{"compound": "ScSbSeTe2", "system": "sheet", "method": "DFT-PBE", "lattice parameter a [Å]": 4.139, "mean nearest-neighbour (NN) spacing [Å]": 2.908, "separation of the outermost nuclei along the surface normal [Å]": 6.894, "smallest first-neighbour distance of antimony [Å]": 2.966, "largest Sb–ligand distance in the first coordination shell [Å]": 3.072}
{"compound": "tetragonal WSnO5", "space_group": "I4mm", "system": "P = 3 GPa", "method": "DFT-PBE", "lattice parameter a [Å]": 5.309, "c [Å]": 9.151, "volumetric mass density [g/cm^3]": 4.925, "mean nearest-neighbour (NN) spacing [Å]": 1.855, "smallest first-neighbour distance of oxygen [Å]": 1.782, "largest O–ligand distance in the first coordination shell [Å]": 1.998}
{"compound": "monoclinic Ru4HfSrSi4", "space_group": "C2/m", "system": "biaxial ε∥ = +0.8%, (010) plane", "method": "DFT-PBEsol", "lattice parameter a [Å]": 10.38, "lattice constant b [Å]": 4.097, "c [Å]": 8.359, "volumetric mass density [g/cm^3]": 7.979, "mean nearest-neighbour (NN) spacing [Å]": 2.480, "smallest first-neighbour distance of hafnium [Å]": 3.085}
{"compound": "Ga2CS", "space_group": "R3m", "system": "-1% uniaxial strain along [0001]", "method": "DFT-PBE", "lattice parameter a [Å]": 3.515, "c [Å]": 18.46, "volumetric mass density [g/cm^3]": 4.628, "mean nearest-neighbour (NN) spacing [Å]": 2.082, "smallest first-neighbour distance of gallium [Å]": 1.960, "largest Ga–ligand distance in the first coordination shell [Å]": 2.059}